HISS run on O-vacancy defect with both H and F introduced, close to the am-SiO₂/am-InGaZnO₄ interface in model 2, within non-crystalline SiO₂, 1.7 Å from interface no. 1 (remark: one site in one model; includes a wider rearrangement of the stack; the defect moves or rebonds away from this site; not checked against measurements) finished: passivation reaction energy (negative if exothermic) exchanging atoms with H2 molecules and F2 molecules (Fermi level at mid-gap of amorphous InGaZnO4) = -5.15 eV, passivation reaction energy (negative if exothermic) from HF (Fermi level at mid-gap of amorphous InGaZnO4) = -2.11 eV
HISS run on O vacancy with extra H and F, near the a-HfO₂/a-InGaZn₄O₇ interface, within non-crystalline HfO₂, 0.2 Å from interface no. 1 (remark: one site in one model; the defect moves or rebonds away from this site; a lower structure may be missing; includes a wider rearrangement of the stack; not checked against measurements) finished: passivation reaction energy (negative if exothermic) exchanging atoms with H2 molecules and F2 molecules (Fermi level at mid-gap of amorphous InGaZn4O7) = -4.45 eV, passivation reaction energy (negative if exothermic) from HF (Fermi level at mid-gap of amorphous InGaZn4O7) = -1.41 eV
HISS run on O vacancy with extra H and F, near the a-Al₂O₃/a-InGaZnO₄ interface, within non-crystalline InGaZnO₄, 6.4 Å from interface no. 1 (remark: one site in one model; the defect moves or rebonds away from this site; a lower structure may be missing; not checked against measurements) finished: passivation reaction energy (negative if exothermic) exchanging atoms with H2 molecules and F2 molecules (Fermi level at mid-gap of amorphous InGaZnO4) = -4.13 eV, passivation reaction energy (negative if exothermic) from HF (Fermi level at mid-gap of amorphous InGaZnO4) = -1.08 eV
hybrid DFT (HSE06) run on an O vacancy with added H and F near the interface of amorphous Al2O3 on amorphous InGaZn4O7, 0.1 Å into the amorphous Al2O3 from interface 1 (remark: one site in one model; a nearby site is lower; a lower state of another sort isn't counted; a lower structure may be missing; not checked against measurements) finished: passivation reaction energy (negative if exothermic) exchanging atoms with H2 molecules and F2 molecules (Fermi level at mid-gap of amorphous InGaZn4O7) = -5.42 eV, passivation reaction energy (negative if exothermic) from HF (Fermi level at mid-gap of amorphous InGaZn4O7) = -2.52 eV